* lautite (CuAsS), Mn incorporated on the Cu sublattice, 1 in 8: r²SCAN lattice constant a 11.38 Å, lattice constant b 3.886 Å, lattice constant c 5.330 Å, mean distance from the doped site to its 4 nearest neighbours 2.443 Å, change in volume per atom 1.969 %
* monoclinic Ga6AlInAs6Sb2 (Pm, No. 6): GAM volume 27.1 Å³/atom